Simulation summary

Compound  Space group  System  Method  Result
sodium hydroxide  -  P<sub>O</sub> defect in a sheet, 25% P  DFT (r2SCAN)  calculated widest gap near the Fermi level 1.856 eV; calculated gap between filled and empty levels 0.000 eV
Al<sub>3</sub>Pd<sub>4</sub>Ge  #146  Sn<sub>Ge</sub> defect, 1 in 4  DFT (PBEsol)  lattice constant a 6.921 Å; lattice constant c 8.468 Å; mean distance from the doped site to its 7 nearest neighbours 2.687 Å; change in volume per atom 1.386 %